{"compound": "indium zinc oxide (amorphous, 5 In per 1 Zn)", "system": "O atom (bonded to 3 In and 1 Zn; 3.29 Å from the defect) at an O vacancy (charge +2; the missing O was bonded to 4 In; nearest metals In at 2.3 Å, In at 2.7 Å, In at 2.7 Å, In at 2.8 Å and In at 3.4 Å)", "method": "r²SCAN", "remark": "such values missed their lab check; a learned potential made the glass", "quadrupole coupling C_Q of ¹⁷O [MHz]": 3.55, "field-gradient asymmetry η": 0.14}
{"compound": "indium gallium oxide (amorphous, 1 In per 5 Ga)", "system": "O atom (bonded to 3 Ga; 2.84 Å from the defect) at an O vacancy with two H 4.2 and 7.2 Å away (charge +2; as one H on metal and a hydroxyl; the missing O was bonded to 3 Ga; the metals nearest to the vacant site are Ga at 1.9 Å, Ga at 2.2 Å, Ga at 2.3 Å, Ga at 3.0 Å and Ga at 3.0 Å)", "method": "r²SCAN", "remark": "such values missed their lab check; a learned potential made the glass", "quadrupole coupling C_Q of ¹⁷O [MHz]": 5.56, "field-gradient asymmetry η": 0.47}
{"compound": "In-Ga-Zn oxide (amorphous, 3:2:1 metal atomic ratio)", "system": "O atom (bonded to 1 In and 2 Ga; 3.83 Å from the defect) (the higher in coupling of 2 such) at an O vacancy holding one H (charge +1; as H on metal; the missing O was bonded to 1 In, 1 Ga and 1 Zn; nearest metals Ga at 1.8 Å, In at 2.1 Å, Zn at 2.3 Å, Ga at 3.1 Å and In at 3.7 Å)", "method": "HSE06 on r2SCAN geometries", "remark": "such values missed their lab check; a learned potential made the glass", "quadrupole coupling C_Q of ¹⁷O [MHz]": 5.96}
{"compound": "amorphous In-Ga-Zn oxide (In:Ga:Zn = 2:3:1)", "system": "O atom (bonded to 3 Ga; 2.84 Å from the defect) at interstitial H (charge -1; as H on metal; nearest metals Ga at 1.7 Å, In at 2.2 Å, Ga at 2.8 Å, Zn at 2.9 Å and In at 3.0 Å)", "method": "HSE06 on r2SCAN geometries", "remark": "such values missed their lab check; a learned potential made the glass; usually not the lowest form at this charge; includes a lasting rearrangement of the glass", "quadrupole coupling C_Q of ¹⁷O [MHz]": 5.29}
{"compound": "In-Ga-Zn oxide (amorphous, 1:2:1 metal atomic ratio)", "system": "O atom (bonded to 1 Ga and 2 Zn; 3.14 Å from the defect) at interstitial H (charge -1; as H on metal; nearest metals Zn at 1.6 Å, Zn at 1.8 Å, Zn at 2.9 Å, In at 3.3 Å and Ga at 3.5 Å)", "method": "LAK on r2SCAN geometries", "remark": "such values missed their lab check; a learned potential made the glass; usually not the lowest form at this charge; includes a lasting rearrangement of the glass", "quadrupole coupling C_Q of ¹⁷O [MHz]": 3.99}
{"compound": "In-Ga-Zn oxide (amorphous, 1:4:1 metal atomic ratio)", "system": "O atom (neighbours In at 2.08 Å (which has 5 O), In at 2.12 Å (5 O), In at 2.12 Å (6 O); 2.32 Å from the defect) at an O vacancy (charge +2; the missing O was bonded to 3 In and 1 Ga; nearest metals In at 2.4 Å, In at 2.5 Å, In at 2.5 Å, Ga at 2.5 Å and Ga at 3.2 Å)", "method": "HSE06 on r2SCAN geometries", "remark": "such values missed their lab check; a learned potential made the glass; includes a lasting rearrangement of the glass", "quadrupole coupling C_Q of ¹⁷O [MHz]": 5.10, "field-gradient asymmetry η": 0.62}
{"compound": "amorphous In-Ga-Zn oxide (In:Ga:Zn = 4:1:1)", "system": "O atom (bonded to 2 In and 1 Zn; to 3 In and 2 Zn without the defect; 3.03 Å from the defect) at an O vacancy (charge +2; the missing O was bonded to 2 In and 1 Zn; nearest metals In at 2.3 Å, Zn at 2.4 Å, In at 2.6 Å, Zn at 2.9 Å and In at 3.1 Å)", "method": "HSE06 on r2SCAN geometries", "remark": "such values missed their lab check; a learned potential made the glass", "quadrupole coupling C_Q of ¹⁷O [MHz]": -2.98}
{"compound": "indium gallium oxide (amorphous, 1 In per 1 Ga)", "system": "O atom (bonded to 1 In and 2 Ga; 2.39 Å from the defect) at interstitial H (charge +1; as a hydroxyl; nearest metals In at 2.5 Å, Ga at 2.5 Å, Ga at 2.7 Å, Ga at 3.1 Å and Ga at 3.1 Å)", "method": "LAK on r2SCAN geometries", "remark": "such values missed their lab check; a learned potential made the glass; includes a lasting rearrangement of the glass", "quadrupole coupling C_Q of ¹⁷O [MHz]": 3.32}
{"compound": "indium zinc oxide (amorphous, 2 In per 1 Zn)", "system": "O atom (bonded to 2 In and 2 Zn; 2.13 Å from the defect) at interstitial H (charge +1; as a hydroxyl; nearest metals Zn at 2.4 Å, In at 2.6 Å, Zn at 2.8 Å, In at 2.9 Å and In at 2.9 Å)", "method": "LAK on r2SCAN geometries", "remark": "such values missed their lab check; a learned potential made the glass", "quadrupole coupling C_Q of ¹⁷O [MHz]": 3.51}
{"compound": "indium gallium oxide (amorphous, 1 In per 2 Ga)", "system": "O atom (bonded to 1 In and 2 Ga at 1.85 to 2.10 Å) (the lower in coupling of 2 such), sample 7, generated by quenching, no defect introduced", "method": "HSE06 on r2SCAN geometries", "remark": "such values missed their lab check; a learned potential made the glass", "quadrupole coupling C_Q of ¹⁷O [MHz]": 5.32}
{"compound": "gallium zinc oxide (amorphous, 2 Ga per 1 Zn)", "system": "O atom (bonded to 2 Ga and 2 Zn; 3.65 Å from the defect) at interstitial H (charge -1; as H on metal; nearest metals Ga at 1.6 Å, Ga at 2.7 Å, Zn at 2.8 Å, Zn at 3.0 Å and Ga at 3.0 Å)", "method": "HSE06 on r2SCAN geometries", "remark": "such values missed their lab check; a learned potential made the glass; usually not the lowest form at this charge; includes a lasting rearrangement of the glass; the sign means little, as η is near 1", "quadrupole coupling C_Q of ¹⁷O [MHz]": 3.54}
{"compound": "Ga2O3 with an amorphous structure", "system": "O atom (bonded to 3 Ga at 1.81 to 1.89 Å), sample 6, generated by quenching, no defect introduced", "method": "HSE06 on r2SCAN geometries", "remark": "such values missed their lab check; a learned potential made the glass", "quadrupole coupling C_Q of ¹⁷O [MHz]": 5.93}
{"compound": "In-Ga-Zn oxide (amorphous, 5:1:3 metal atomic ratio)", "system": "O atom (bonded to 2 In and 2 Zn; 3.73 Å from the defect) at interstitial H (charge -1; as a hydroxyl; nearest metals Zn at 2.5 Å, Zn at 2.8 Å, In at 2.8 Å, In at 2.8 Å and Zn at 2.8 Å)", "method": "r²SCAN", "remark": "such values missed their lab check; a learned potential made the glass; it may ionize in a larger cell; metals trap two of the electrons, and in HSE06 such forms are almost never as stable as charge +1; includes a lasting rearrangement of the glass", "quadrupole coupling C_Q of ¹⁷O [MHz]": -2.44, "field-gradient asymmetry η": 0.89}
{"compound": "InGaZnO4 quenched into the amorphous state at 3 K ps⁻¹", "system": "O atom (bonded to 1 In and 2 Ga; 2.60 Å from the defect) at an O vacancy with one H 2.3 Å away (charge -1; as H on metal; the missing O was bonded to 2 In and 1 Ga; the metals nearest to the vacant site are Ga at 1.4 Å, In at 1.8 Å, In at 2.2 Å, Ga at 3.3 Å and Zn at 3.5 Å)", "method": "LAK on r2SCAN geometries", "remark": "such values missed their lab check; a learned potential made the glass; metals trap two of the electrons, and in HSE06 such forms are almost never as stable as charge +1", "quadrupole coupling C_Q of ¹⁷O [MHz]": 4.18}
{"compound": "gallium zinc oxide (amorphous, 1 Ga per 2 Zn)", "system": "O atom (bonded to 1 Ga and 3 Zn; 3.96 Å from the defect) at interstitial H (charge -1; as a hydroxyl; nearest metals Zn at 2.2 Å, Zn at 2.4 Å, Zn at 2.4 Å, Zn at 2.5 Å and Zn at 2.6 Å)", "method": "r²SCAN", "remark": "such values missed their lab check; a learned potential made the glass; metals trap two of the electrons, and in HSE06 such forms are almost never as stable as charge +1; includes a lasting rearrangement of the glass", "quadrupole coupling C_Q of ¹⁷O [MHz]": 2.27, "field-gradient asymmetry η": 0.73}
{"compound": "indium gallium oxide (amorphous, 3 In per 1 Ga)", "system": "O atom (bonded to 4 In; 3.07 Å from the defect) at an O vacancy holding one H (charge +1; as H on metal; the missing O was bonded to 3 In and 1 Ga; nearest metals Ga at 1.8 Å, In at 2.2 Å, In at 2.3 Å, In at 2.8 Å and Ga at 3.4 Å)", "method": "HSE06 on r2SCAN geometries", "remark": "such values missed their lab check; a learned potential made the glass", "quadrupole coupling C_Q of ¹⁷O [MHz]": -2.56}
{"compound": "amorphous In-Ga-Zn oxide (In:Ga:Zn = 2:1:3)", "system": "O atom (bonded to 2 In, 1 Ga and 1 Zn; 3.64 Å from the defect) at interstitial H (charge +1; as a hydroxyl; nearest metals Zn at 2.6 Å, Ga at 2.8 Å, In at 2.8 Å, In at 2.8 Å and Ga at 2.9 Å)", "method": "r²SCAN", "remark": "such values missed their lab check; a learned potential made the glass; includes a lasting rearrangement of the glass", "quadrupole coupling C_Q of ¹⁷O [MHz]": 4.11, "field-gradient asymmetry η": 0.28}
{"compound": "indium gallium oxide (amorphous, 2 In per 1 Ga)", "system": "O atom (bonded to 3 In and 1 Ga; 2.93 Å from the defect) at interstitial H (charge +1; as a hydroxyl; nearest metals In at 2.5 Å, In at 2.5 Å, In at 2.8 Å, In at 3.0 Å and In at 3.1 Å)", "method": "LAK on r2SCAN geometries", "remark": "such values missed their lab check; a learned potential made the glass", "quadrupole coupling C_Q of ¹⁷O [MHz]": 1.91}
{"compound": "indium zinc oxide (amorphous, 1 In per 5 Zn)", "system": "O atom (bonded to 4 Zn; 3.17 Å from the defect) at an O vacancy holding two H (charge +2; as one H on metal and a hydroxyl; the missing O was bonded to 4 Zn; nearest metals Zn at 1.9 Å, Zn at 2.0 Å, Zn at 2.2 Å, Zn at 2.4 Å and Zn at 2.7 Å)", "method": "LAK on r2SCAN geometries", "remark": "such values missed their lab check; a learned potential made the glass", "quadrupole coupling C_Q of ¹⁷O [MHz]": 3.06}
{"compound": "indium zinc oxide (amorphous, 1 In per 2 Zn)", "system": "O atom (bonded to 4 Zn; 3.39 Å from the defect) at interstitial H (charge -1; as a hydroxyl; nearest metals Zn at 2.4 Å, Zn at 2.5 Å, Zn at 2.5 Å, Zn at 2.5 Å and In at 3.1 Å)", "method": "r²SCAN", "remark": "such values missed their lab check; a learned potential made the glass; it may ionize in a larger cell; metals trap two of the electrons, and in HSE06 such forms are almost never as stable as charge +1; includes a lasting rearrangement of the glass", "quadrupole coupling C_Q of ¹⁷O [MHz]": 1.29, "field-gradient asymmetry η": 0.40}
{"compound": "amorphous In-Ga-Zn oxide (In:Ga:Zn = 3:1:1)", "system": "O atom (bonded to 1 In, 1 Ga and 1 Zn; 3.83 Å from the defect) at an O vacancy holding two H (charge +2; as one H on metal and a hydroxyl; the missing O was bonded to 2 In and 1 Ga; nearest metals Ga at 1.7 Å, In at 2.3 Å, In at 2.9 Å, In at 3.3 Å and Zn at 3.4 Å)", "method": "HSE06 on r2SCAN geometries", "remark": "such values missed their lab check; a learned potential made the glass; includes a lasting rearrangement of the glass", "quadrupole coupling C_Q of ¹⁷O [MHz]": 5.47}
{"compound": "amorphous Ga-Zn oxide (Ga:Zn = 5:1)", "system": "O atom (bonded to 3 Ga; 3.61 Å from the defect) at interstitial H (charge -1; as a hydroxyl; nearest metals Ga at 2.4 Å, Ga at 2.5 Å, Ga at 2.5 Å, Ga at 2.7 Å and Ga at 2.9 Å)", "method": "HSE06 on r2SCAN geometries", "remark": "such values missed their lab check; a learned potential made the glass; metals trap two of the electrons; includes a lasting rearrangement of the glass", "quadrupole coupling C_Q of ¹⁷O [MHz]": 5.33}
{"compound": "amorphous Ga-Zn oxide (Ga:Zn = 1:1)", "system": "O atom (bonded to 2 Ga and 1 Zn; 3.84 Å from the defect) at an O vacancy with one H 3.9 Å away (charge -1; as H on metal; the missing O was bonded to 3 Ga; the metals nearest to the vacant site are Ga at 1.3 Å, Ga at 1.5 Å, Zn at 1.8 Å, Zn at 3.2 Å and Zn at 3.3 Å)", "method": "r²SCAN", "remark": "such values missed their lab check; a learned potential made the glass; metals trap two of the electrons", "quadrupole coupling C_Q of ¹⁷O [MHz]": 4.92, "field-gradient asymmetry η": 0.43}